{"formula": "InGaZnO4 in a low-density amorphous state at 5.24 g/cm³", "case": "In atom (neighbours O at 2.10, 2.12, 2.14, 2.20 and 2.23 Å; nearest metal Zn at 3.01 Å; 3.61 Å from the defect) at an O vacancy holding one H (charge 0; as H on metal; the missing O was bonded to 1 In, 1 Ga and 1 Zn; nearest metals Ga at 1.7 Å, Zn at 1.9 Å, Zn at 2.9 Å, In at 3.1 Å and In at 3.6 Å)", "xc": "HSE06 on r2SCAN geometries", "remark": "not checked against measurements; a learned potential made the glass; it may ionize in a larger cell; this method's Ga and In couplings were 30 to 70% too small in two measured radicals; the isotropic part lacks core polarization", "isotropic ¹¹⁵In hyperfine coupling [MHz]": 202, "principal ¹¹⁵In hyperfine value (smallest in size) [MHz]": 201, "principal ¹¹⁵In hyperfine value (middle in size) [MHz]": 201, "principal ¹¹⁵In hyperfine value (largest in size) [MHz]": 205}